Calculated properties

hexagonal ScPtAl (No. 189) by HSE => ΔEf -1.27 eV atom⁻¹
BaPtZn (P-6m2) by GGA-PBEsol => ΔEf -0.60 eV atom⁻¹
tetragonal KNa₃Te₂ (No. 115) by r²SCAN => ΔEf -1.12 eV atom⁻¹
monoclinic K₂InBr₅ (No. 5) by r²SCAN => ΔEf -1.61 eV atom⁻¹
CdMgSn (P4/nmm) by r²SCAN+rVV10 => ΔEf -0.07 eV atom⁻¹
Ag2ZnSnS4 (I-4) by MS0 (remark: doubtful: it includes the strain energy of another functional's geometry) => ΔEf -0.39 eV atom⁻¹
tetragonal ScNbMn₂ (No. 123) by r²SCAN => ΔEf 0.00 eV atom⁻¹
tetragonal MgPbSSe (No. 123) by PET-MAD-S 1.6 (machine-learned potential) => ΔEf -0.95 eV atom⁻¹
orthorhombic HfMo₃Zr₂C₂N₄ (No. 38) by r²SCAN => ΔEf -0.82 eV atom⁻¹
trigonal HfTi₂C₃ (No. 164) by optB88-vdW => ΔEf -0.78 eV atom⁻¹
rhombohedral V₃Nb₃Pt₂ (No. 155) by SevenNet-0 (machine-learned potential) => ΔEf -0.33 eV atom⁻¹
hexagonal WZrC₂ (No. 174) by PET-OMat-S (machine-learned potential) => ΔEf -0.07 eV atom⁻¹
cubic MgPtNiAl (No. 216) by PET-OMat-S (machine-learned potential) => ΔEf -0.70 eV atom⁻¹
trigonal MgRu₂ZnGa₂ (No. 164) by GGA-PBEsol => ΔEf -0.18 eV atom⁻¹
TiNiSi4 (R-3m) by LDA => ΔEf -0.43 eV atom⁻¹
tetragonal Rb₂MgCdAs₂ (No. 115) by r²SCAN => ΔEf -0.69 eV atom⁻¹
cubic Au₂In (No. 227) by HSE (remark: doubtful: it includes the strain energy of another functional's geometry) => ΔEf -0.07 eV atom⁻¹
monoclinic ZnPt₅ (No. 12) by BEEF-vdW => ΔEf -0.19 eV atom⁻¹
tetragonal HfWCu (No. 129) by PET-MAD-S 1.6 (machine-learned potential) => ΔEf -0.11 eV atom⁻¹
trigonal NiRhAl₂ (No. 156) by optB88-vdW => ΔEf -0.29 eV atom⁻¹
hexagonal KCdP (No. 194) by PBEsol+D3(BJ) => ΔEf -0.33 eV atom⁻¹
tetragonal ZrV₂B₂ (No. 139) by HSE (remark: doubtful: it includes the strain energy of another functional's geometry) => ΔEf -0.74 eV atom⁻¹
SrZrP2O8 (C2/m) by TM => ΔEf -2.89 eV atom⁻¹
trigonal In₃Al₃P₅Bi (No. 156) by r²SCAN+rVV10 (remark: doubtful: it includes the strain energy of another functional's geometry) => ΔEf -0.35 eV atom⁻¹
tetragonal Ga₂AlBAs₄ (No. 121) by GGA-PBEsol => ΔEf -0.20 eV atom⁻¹
monoclinic Li₂YBiTe₄ (No. 10) by BEEF-vdW => ΔEf -0.91 eV atom⁻¹
hexagonal Mg₂InN (No. 194) by r²SCAN => ΔEf -0.56 eV atom⁻¹
PdCo3Si4 (R3) by r²SCAN => ΔEf -0.39 eV atom⁻¹
monoclinic Rb₂LiIrI₄Br₂ (No. 12) by GGA-PBEsol => ΔEf -1.14 eV atom⁻¹
In3Al2P2Bi3 (R3m) by r²SCAN => ΔEf -0.09 eV atom⁻¹
trigonal Tl₄Bi (No. 164) by PET-OMat-S (machine-learned potential) => ΔEf 0.00 eV atom⁻¹
tetragonal Au₂InZn₃ (No. 115) by SOGGA => ΔEf -0.09 eV atom⁻¹